At the GW (G0W0 from r2SCAN) level, two-layer pseudowollastonite (CaSiO3) (C2/c, No. 15) (-1% (001) biaxial strain) shows a computed E_gap of 7.45 eV.

According to HSE06, Al1 Ga1 Pd1 Ru1 (F-43m, No. 216) has a computed E_gap of 0.00 eV.

At the r2SCAN level, Pd5 Ti1 (Cmmm, No. 65) shows a computed E_gap of 0.00 eV.

According to rVV10, S3 Se3 V1 Zr2 (P3m1, No. 156) has a computed E_gap of 0.00 eV.

At the HSE03 level, C4 Ta1 Zr3 (Pm-3m, No. 221) (at the lattice parameters of TaTi3C4) shows a computed E_gap of 0.00 eV.

According to PBE0, As5 B1 Ga4 (R3m, No. 160) (under uniaxial strain of +1% in the [11-20] direction) has a computed E_gap of 1.23 eV.

At the CAM-B3LYP level, YIn2GaO6 (P-6m2) shows a computed E_gap of 6.13 eV.

At the SG4 level, Ga2 N2 Ta1 Ti3 (P3m1, No. 156) shows a computed E_gap of 0.00 eV.